Computed values

compound, symmetry, theory, remark, ΔH_mix relative to In2PAs (Pm) and Al2PAs (Pm) [meV atom⁻¹]
AlInPAs, No. 6, LAK, doubtful: it includes the strain energy of another functional's geometry, 21.44